Simulation summary

harmonic transition-state theory on r2SCAN+rVV10//rev-vdW-DF2 predicts that the reaction MoON* → MoO* + N* on Mo/N-terminated β-Mo2N(001) (remark: the same calculation in rev-vdW-DF2 missed its lab check on barriers) has a log10 kf(200 °C) in s⁻¹ of 1.6, a log10 kf(300 °C) in s⁻¹ of 3.6, a log10 kf(400 °C) in s⁻¹ of 5.1 and a base-10 logarithm of the per-site reverse rate constant in s⁻¹ at 300 °C and unit coverages of 7.0.
DFT-r2SCAN gives a free-standing 1.23 nm thick (111) film of CoSi2 [Fm-3m] (12 atomic layers, both faces Si-terminated and cut 0.77 Å above the next Co layer, with 8.2 Cl atoms/nm² adsorbed in an ordered layer on the top face) a geometry-optimised interlayer separation (layers 1 and 2 from the top) of 0.731 Å, a geometry-optimised interlayer separation (layers 2 and 3 from the top) of 0.569 Å and a geometry-optimised interlayer separation (layers 3 and 4 from the top) of 1.664 Å.
ωB97M-V//ωB97X-D3(BJ) predicts that gaseous Cr(CO)3 (name: tricarbonylchromium) (remark: not checked against measurements; a ground state's spin is unsure) has an EA (vertical) of 1.00 eV, an EA_adiab of 1.11 eV and an anion VDE of 1.26 eV.
LAK + Boltzmann transport with a constant mean free path gives TlCu2Se2 [I4/mmm] (r2SCAN structure) (remark: the same calculation in r2SCAN missed its lab check; so anisotropic that a polycrystal's value can lie far from the mean) an ordinary Hall effect (OHE) coefficient in a weak a-axis magnetic field at 295 K (negative for electrons) of 1.82 ×10⁻¹⁰ m³/C, a low-field ordinary Hall coefficient RH at 295 K for B ∥ c of 4.10 ×10⁻¹⁰ m³/C and a directional mean of the ordinary Hall coefficient for ωcτ ≪ 1 at 295 K (RH < 0 for electrons) of 2.58 ×10⁻¹⁰ m³/C.
binary-encounter-Bethe (BEB) theory on Hartree-Fock orbitals with an ωB97M-V threshold gives gaseous Fe(dmbd) (name: (2,3-dimethylbutadiene)iron) (remark: not checked against measurements; its ionization threshold is unsure; Hartree-Fock's electronic state may differ from DFT's) a kiz (Maxwellian, Te = 2 eV) of 1.6e-15 m³/s, a kiz (Maxwellian, Te = 3 eV) of 7.5e-15 m³/s, a kiz (Maxwellian, Te = 5 eV) of 3.3e-14 m³/s and a kiz (Maxwellian, Te = 10 eV) of 1.4e-13 m³/s.
PBE0-D3(BJ) predicts that gaseous [BMe2(OiPr)]2 has a B-C bond distance, center to ligand of 1.572 Å, a B-O bond distance, center to ligand of 1.357 Å, an IAO atomic charge at the B center of 0.46 e, a Bader partial charge on the B centre of 2.12 e and an interatomic distance between the two central atoms of 3.813 Å.
r2SCAN+rVV10 predicts that a single Ir adatom on clean AlN(10-10) (remark: this method missed its lab check on barriers; assumes that the spin changes freely along the path) has a hopping diffusion barrier E_hop along the lowest-barrier direction of 0.349 eV and a hopping barrier in the direction with the second-lowest diffusion barrier of 1.406 eV.
DFT-PBEsol gives Ca-doped polar orthorhombic Hf0.5Zr0.5O2 (Pca2₁) with Ca on 6.25% of cation sites and charge-compensating vacancies on 3.12% of O sites (stress-free, one quasi-random Hf15Zr15Ca2O62 cell, uniform polarization reversal with the polar and spacer layers swapping roles) (remark: not checked against measurements) a polarization reversal barrier of 52.7 meV per formula unit, a ΔE between final and initial polarization states, E_final − E_initial, with dopants kept on their original sites of 44.0 meV per formula unit and a ferroelectric polarization Ps along c, half of the total reversal 2P_s of 44.8 μC/cm2.
r2SCAN ΔSCF on r2SCAN+rVV10 geometries gives a surface Ru atom (bonded to 6 Al and 4 Ru, and to N of the adsorbate; 0.3 Å above the adsorbate-free surface's top heavy atom) beside intact adsorbed NO on pristine RuAl(110) (coverage 1.00 per nm²) (remark: its lab check passed, but had no case like this; at best metastable, as a reacted form is lower) a Ru 3d5/2 BE shift from the substrate signal of 1.27 eV, an initial-state part of BE(Ru 3d5/2) − BE(substrate Ru 3d5/2) of 1.11 eV and a final-state (screening) contribution to the Ru 3d5/2 binding energy shift from the substrate line of 0.16 eV.
ωB97M(2)//PBE0-D3(BJ) predicts that the gas-phase reaction GeMe3(NHEt) → GeMe3(NH2) + C2H4 (remark: not checked against measurements) has a heat of reaction at 298 K (ΔH, negative if exothermic) of 67.3 kJ/mol.
DFT-r2SCAN gives an O atom (bonded to 2 Ga and 2 Zn; 3.51 Å from the defect) at an O vacancy holding one H (charge -1; as H on metal; the missing O was bonded to 2 Ga and 2 Zn; nearest metals Ga at 1.1 Å, Ga at 1.7 Å, Zn at 2.5 Å, Ga at 3.2 Å and Zn at 3.4 Å) in gallium zinc oxide (amorphous, 2 Ga per 1 Zn) (remark: not checked against measurements; a learned potential made the glass; metals trap two of the electrons, and in HSE06 such forms are almost never as stable as charge +1; includes a lasting rearrangement of the glass; without the cell's charged background, about 0.2 eV higher per unit of positive charge; with the core hole its sign may differ) a ΔEB(O 1s, initial state) with respect to the pristine-film O average of -0.08 eV and an initial-state chemical shift of the O 1s XPS binding energy from the same atom's defect-free value of -0.25 eV.
RPBE//rev-vdW-DF2 gives NbAl3(103) [I4/mmm] (outer planes as cut: Al/Al/Al/Nb at depths of 0.0/0.6/1.2/1.7 Å, axes: 3.8 × 3.8 × 8.6 Å) (remark: not checked against measurements) a work function φ of 3.74 eV.
rev-vdW-DF2 gives atomic O adlayer on Al-terminated Al3Ta(110) (1.4 nm² cell) (remark: the surface itself rearranges; may be far too high, as forms that rebuild the surface were set aside) a WF at 21.5 per nm² of 6.33 eV and a q_Bader per adsorbate (average, 21.5 nm⁻²) of -1.61 e.
DD-PBE0 on HSE06 geometries gives the (C_Si–Cr_i) defect complex in Si (charge 0, spin 2, about Cs symmetry, nucleus: Si with 3 Si at 2.31 to 2.36 Å and 1 Cr at 2.39 Å, 2.39 Å from the atom with the most spin) (remark: the isotropic part lacks core polarization) an isotropic hyperfine constant a(²⁹Si) of 30.4 MHz and an A_dip(²⁹Si) (A∥ = A_iso + 2A_dip) of 3.16 MHz.
binary-encounter-Bethe (BEB) theory on Hartree-Fock orbitals with an ωB97M-V threshold gives gaseous SiCl(NMe2)2 (name: chlorobis(dimethylamido)silicon) (remark: not checked against measurements) a total electron ionization (EI) cross-section maximum of 21.2 Å² and a peak position of the electron-impact ionization cross section of 74 eV.
CCSD(T)//ωB97X-D3(BJ) gives the separation of gas-phase Ni(O2CH) into neutral Ni and O2CH fragments (remark: not checked against measurements) a BDE(0 K) of 4.41 eV.
r2SCAN+rVV10 gives Pd_5/(2×2)-O/Ru(0001) (θ_O = 0.25 ML, O at hcp sites) (remark: the slab's magnetism may be an artefact; this method missed its lab check; reactions weren't searched for, so a lower one may exist) a ΔE (surface-bond-breaking vs lowest-energy intact configuration) of -0.57 eV.
DFT-r2SCAN gives an O atom (bonded to 2 Ga and 1 Zn; 2.91 Å from the defect) at an O vacancy (charge 0; the missing O was bonded to 2 Ga and 1 Zn; nearest metals Ga at 1.5 Å, Ga at 1.6 Å, Zn at 1.9 Å, Zn at 3.1 Å and Ga at 3.7 Å) in reduced-density amorphous InGaZnO4 (ρ = 5.24 g cm⁻³) (remark: not checked against measurements; a learned potential made the glass; with the core hole its sign may differ) a ΔEB(O 1s, initial state) with respect to the pristine-film O average of 0.13 eV and an initial-state chemical shift of the O 1s XPS binding energy from the same atom's defect-free value of -0.22 eV.
HSE06 (partly with r2SCAN force constants) + T-matrix and Boltzmann transport predicts that a Na_Hf center in m-HfO2 (charge -3, no free-carrier scattering, 1e20 defects/cm³) (remark: the same calculation in r2SCAN missed its lab check on dopants that give free carriers; the defect's scattering is probably a little low; the host's anharmonic force constants fit less well than usual) has a mode-averaged phonon-defect scattering rate at ν = 1.5 THz of 6.2 ns⁻¹, a mode-averaged phonon-defect scattering rate at ν = 2 THz of 19 ns⁻¹, a mode-averaged phonon-defect scattering rate at ν = 3 THz of 69 ns⁻¹, a mode-averaged phonon-defect scattering rate at ν = 4 THz of 88 ns⁻¹, a mode-averaged phonon-defect scattering rate at ν = 6 THz of 110 ns⁻¹ and a mode-averaged phonon-defect scattering rate at ν = 8 THz of 130 ns⁻¹.
B3LYP-D4/C-PCM gives the first transition state in the aqueous cleavage of the Hf-N bond of Hf(NH2)3-NHHf(NH2)3 (a cluster model of a nitrogen-rich nitride of Hf) by F⁻ (3 further explicit waters, etchant at 1 mol/L, a path on which the metal first binds the new group; at this point: Hf-F forms) a Hf–N distance to the leaving group of 2.315 Å, a magnitude of the imaginary wavenumber of 96 1/cm, a bond-forming Hf–F distance of 3.023 Å and an attack angle relative to the bond to the leaving group of 135 °.
ωB97M-V//ωB97X-D3(BJ) gives the gas-phase dissociation BCl2(OiPr) → BCl(OiPr) + Cl (remark: not checked against measurements) a BDE(0 K) of 5.24 eV.
CCSD(T)//PBE0-D3(BJ) gives the gas-phase reaction TiBr4 → TiBr3 + Br a bond dissociation enthalpy at 298 K of 316.0 kJ/mol.
dielectric-dependent range-separated hybrid r2SCAN predicts that H_N in free-standing monolayer h-BN (remark: the conduction band edge is a weakly bound state; such values missed their lab check) has a charge-state transition level (+2/+1) under the CBM of 7.06 eV, a charge-state transition level (+1/0) under the CBM of 6.24 eV and a charge-state transition level (0/−1) under the CBM of 0.96 eV.
r2SCAN+rVV10 gives a freestanding (010)-oriented monoclinic ZrO2 (P21/c) thin film with a thickness of 6 cation layers (with 1 NH3 taken up on each face per 27 Å² cell) (remark: not checked against measurements) an average metal–NH2 bond length of surface μ_2-NH2 of 2.25 Å, a mean Bader charge of surface μ_2-NH2 of -0.58 e, a ⟨dM–O⟩ for surface μ_2-O of 2.03 Å, a mean QTAIM charge of surface O with 2 nearest-neighbour cations of -1.27 e, a ⟨dM–O⟩ for surface μ_3-O of 2.16 Å and a mean QTAIM charge of surface O with 3 nearest-neighbour cations of -1.33 e.
r2SCAN ΔSCF on r2SCAN+rVV10 geometries predicts that an F atom (bonded to Ta of the surface; F-surface Ta 1.91 Å; one of 3 alike) of reacted hexafluorobutadiene (split into C4F2 (on N and Ta) and 4 × F (on Ta)) on clean (100) facet of the cubic polymorph of TaN (distorted structure) (coverage 0.65 per nm²) (remark: its lab check passed, but had no case like this; the thin slab distorts; the surface is metastable, as it has a lower form; the slab is probably too thin, so it may be 0.4 eV off; other products may be lower) has a F 1s core-electron binding energy (CEBE) from EF on a scale anchored to one measured line of 684.19 eV.
r2SCAN+rVV10//PBE0-D3(BJ) gives the gas-phase reaction Zn(C2H5)I → ZnI + C2H5 (remark: not checked against measurements) a ΔH_rxn at 298 K of 254.8 kJ/mol.
DFT-HSE06 gives V_O near the a-HfO2/a-InGaZnO4 interface (2.7 Å into the amorphous InGaZnO4 from interface 1, at a site bonded to 1 Ga + 1 In + 1 Zn) (remark: one site in one model; a lower structure may be missing; this method missed its lab check) an effective correlation energy U (negative for negative-U behavior), charge state +1 of -0.54 eV.
detailed balance with unit sticking on r2SCAN+rVV10//rev-vdW-DF2 gives HN(CH3)2 on the Si-terminated (110) surface of Mo5Si3 (remark: the same calculation in rev-vdW-DF2 missed its lab check on binding energies) a log10(k_des/s⁻¹) at 200 °C of 5.7, a log10(k_des/s⁻¹) at 300 °C of 7.7 and a log10(k_des/s⁻¹) at 400 °C of 9.0.
ωB97M-V//ωB97X-D3(BJ) gives the gas-phase dissociative ionization e⁻ + Ta(NEt)I3 → Ta(NEt)I2 + I⁺ + 2 e⁻ (remark: not checked against measurements; includes a large, rough spin-orbit shift) a minimum energy thermochemically required for the reaction at 0 K of 13.65 eV.
ωB97M-V//r2SCAN+rVV10 gives Zr(NMe2)4 adsorbed on bare bixbyite Y2O3(111) (coverage 0.52 per nm², intact) (remark: not checked against measurements) an adsorption energy, negative when adsorption is favourable of -3.55 eV.
r2SCAN+rVV10 predicts that one Ga adatom on freestanding monolayer h-BN with a ring vacancy of six atoms whose 6 edge atoms each bear one H (at the transition state for passing through) has a d⊥ from the sheet mid-plane of 0.15 Å, a net atomic charge of Ga from Bader analysis of 0.27 e, a μ_Ga (Hirshfeld) of 0.49 μ_B, a total magnetisation of 1 μ_B, a minimum Ga–H distance of 1.93 Å and a minimum Ga–B distance of 2.43 Å.
DFT-r2SCAN gives Mg-doped wurtzite ZnO with Mg on 50% of cation sites ((0001) film at +3% biaxial strain, one quasi-random Zn24Mg24O48 cell, uniform polarization reversal through the layered hexagonal structure) a ferroelectric polarization Ps along c, half of the total reversal 2P_s of 64.6 μC/cm2.